DFT results

DFT-r2SCAN predicts that an extra Pt atom in fluorosilicate glass (SiOF) with 7% F (charge 0, mean over cells' lowest sites) (remark: the glass is a bond-switching model) has a net atomic charge of Pt from Bader analysis of -0.18 e and a total magnetisation of 0.0 Bohr magnetons.